Simulation summary

At the rev-vdW-DF2 level, Ti(HCl)(NH2)Cp adsorbed on N/Ti-terminated TiN(100) (remark: some starts fell apart, so it may be short-lived) shows a shortest bond from adsorbate Ti to surface N of 1.98 Å, a shortest bond from adsorbate Ti to surface Ti of 2.94 Å, a shortest bond from adsorbate C to surface N of 1.51 Å, a shortest bond from adsorbate C to surface Ti of 2.41 Å, a shortest bond from adsorbate N to surface Ti of 2.20 Å and a longest Ti-C bond length within the adsorbate of 2.35 Å.